DFT results

β-silicon nitride, Ge_N, charge 0, spin 1/2, on the N site with 3 Si at a mean 1.73 Å, about C3h symmetry, nucleus: Si with 4 N at 1.74 to 1.76 Å, 3.37 Å from the atom with the most spin, mean of 6 alike; PBEsol on HSE06 geometries (remark: this charge is never the stable one; the isotropic part lacks core polarization); Fermi-contact hyperfine coupling a for silicon-29 2.50 MHz; A_dip(²⁹Si) (A∥ = A_iso + 2A_dip) -0.29 MHz
gas-phase reaction Zr(NEt2)4 + NH3 → Zr(NH2)(NEt2)3 + HNEt2; transition-state theory on PBE0-D3(BJ) (remark: not checked against measurements; the barrier from the reactants' complex may be much higher); log10 of the pseudo-first-order rate constant in s⁻¹ at 100 Pa of co-reactant and 200 °C -0.9; log10 of the pseudo-first-order rate constant in s⁻¹ at 100 Pa of co-reactant and 300 °C -0.5; log10 of the pseudo-first-order rate constant in s⁻¹ at 100 Pa of co-reactant and 400 °C -0.1